According to PBE0-D3(BJ)//ωB97X-D3(BJ), the protolytic ligand substitution of TaI₅(g) with HN(CH₃)₂(g) that produces Ta(N(CH₃)₂)I4(g) and releases HI(g) (remark: the same calculation in ωB97M-V missed its lab check on activation energies; part of the path wasn't followed, so the barrier may be higher) has a 298 K enthalpy of the transition structure for elementary step 1 of 2 on the singlet PES relative to infinitely separated reactants of 12.1 kJ mol⁻¹.

At the PBEsol on HSE06 geometries level, P incorporated on the Si sublattice adjacent to P incorporated on the Si sublattice in sinoite (disilicon dinitride oxide) (charge -1, spin 1/2, about C1 symmetry, nucleus: Si with 1 O at 1.62 Å and 3 N at 1.71 to 1.74 Å, 2.63 Å from the atom with the most spin) (remark: this charge is never the stable one; the isotropic part lacks core polarization) shows a ²⁹Si isotropic hf coupling (Axx + Ayy + Azz)/3 of -11.7 MHz and an anisotropic ²⁹Si hyperfine constant b (A∥ = a + 2b) of -1.49 MHz.

According to r2SCAN on HSE06 geometries, Mg incorporated on the Al sublattice adjacent to N incorporated on the O sublattice in theta-aluminium oxide (charge +1, spin 1/2, on the O site with 3 Al at a mean 1.83 Å and the Al site with 6 O at a mean 1.93 Å, about C1 symmetry, nucleus: O with 3 Al at 1.73 to 1.87 Å, 2.71 Å from the atom with the most spin) has a ¹⁷O nuclear quadrupole coupling e²Qq/h of 3.61 MHz and a net spin within the atom's Voronoi cell of 0.025 electrons.

At the HSE06 hybrid DFT level, Pb incorporated on the Zn sublattice in zinc-blende ZnSe [F4̄3m, #216] (net spin moment: 0 μB for charge +2, 1 μB for charge +1) (remark: from an extrapolated curve; such barriers missed their lab check, and real ones can be far lower) shows a classical electron capture barrier at charge +2 from the configuration coordinate diagram of 1.28 eV.

According to r2SCAN+rVV10//rev-vdW-DF2, Al(CH₃CH(CH₂)CH₃)Cl* on Al-terminated Ni₂Al₃(101̄1) (remark: the same calculation in rev-vdW-DF2 missed its lab check) has a formation energy taking Al(s), CH₄(g), HCl(g) and H₂(g) as the reference states of 0.33 eV.

According to LAK ΔSCF on r2SCAN geometries, a Zn atom (neighbours O at 1.94, 1.96 and 2.00 Å; H at 1.62 Å; nearest metal Zn at 3.11 Å; 1.62 Å from the defect) at interstitial H (charge -1; as H on metal; nearest metals Zn at 1.6 Å, Zn at 1.9 Å, In at 2.2 Å, Zn at 3.0 Å and Zn at 3.1 Å) in a-In-Zn-O (cation ratio In:Zn = 1:3) (remark: not checked against measurements; a learned potential made the glass; usually not the lowest form at this charge; without the cell's charged background, about 0.2 eV higher per unit of positive charge) has a XPS chemical shift ΔEb of the Zn 2p level relative to its mean in the defect-free film of -0.08 eV.

According to DFT (PBEsol), the (221) surface plane of Pt (platinum) [Fm3̄m, #225] (unreconstructed (111) vicinal) (remark: not checked against measurements) has a specific surface energy of 2.0 J m-2. Experiment gives Pt (Fm-3m) a mean surface energy of 2.28 J/m² (solid at melting point).

At the harmonic transition-state theory on optB88-vdW//rev-vdW-DF2 level, the reaction SiH3CH3* → CH3* + SiH3* on Si-terminated PtSi(011) (axes b < a < c) precovered with 6.3 Cl per nm² (simulation cell of 1.58 nm² in the surface plane) (remark: the same calculation in rev-vdW-DF2 missed its lab check on clean surfaces' barriers; only an estimate, as no saddle converged) shows a log10 of the reactive sticking coefficient at 300 °C, neglecting site blocking by the layer of -21.5.